Computed values

We ran HSE06 on an O vacancy with added F near the interface of SiO2 on the polar faces of 4H-SiC (model 3) (d = 0.8 Å into a-SiO2 from interface 1, 4H-SiC(0001) Si face / a-SiO2) (remark: one site in one model; the passivant doesn't stay bonded at the defect; not checked against measurements) and found that its binding energy (positive if bound) relative to interstitial F 3.1 Å into the amorphous SiO2 (Fermi level at mid-gap of 4H-SiC) is 1.36 eV and its binding energy (positive if bound) relative to interstitial F 3.1 Å into the amorphous SiO2 (Fermi level at the CBM of 4H-SiC) is 0.66 eV.